Gd2PdP2 [P63/mmc] by r²SCAN => density 7.61 g/cm³, formation energy with respect to competing phases 4 meV atom⁻¹, energy of cohesion 5.31 eV atom⁻¹, Fermi-level density of states 0.23 per eV per atom